crystal  system  theory  remark  molecular adsorption energy (negative if bound) [eV]
amorphous HfO2 with 6.7×10¹⁴ OH/cm²  trimethylgallium adsorbed on a full inhibitor layer of (dimethylamino)trimethylsilane (bound by SiMe3(NMe2) + H* → SiC3H9* + C2H7N; 2.5 per nm²), less one molecule per cell,, simulation cell cross-section 1.19 nm²  rev-vdW-DF2//r2SCAN+rVV10  not checked against measurements; one patch of a glass that a learned potential made  -0.83